DFT results

When tetragonal Hg2MgSe5Zn2 (I-4m2, #119) is calculated with PBEsol, the electron effective mass is 0.05 m₀.
When the (100) facet of orthorhombic Au2CsK2 (Cmc21, #36) (7.7 Å thick layer) is calculated with PBEsol, the surface energy per unit area is 0.16 J/m².